vdW-DF-cx run on Fe8Si in #139 finished: density of states within about 0.2 eV of the Fermi level = 1.335 states/eV per atom, spin polarisation near the Fermi level = 5.23 %, largest spin moment on one atom = 0.838 μB
HSE06 run on CsZnTlF4 in #42 finished: volume = 18.9 Å³/atom
AM05 run on Ru2Co3Ni5 in #156 finished: density of states within about 0.4 eV of the Fermi level = 1.239 states/eV per atom, spin polarisation near the Fermi level = -38.99 %, largest spin moment on one atom = 1.822 μB
GGA-PBEsol run on HgGa2Se3Te in P1, Ag substituting for Hg, 1 in 5 (remark: doubtful) finished: substitution energy = 0.84 eV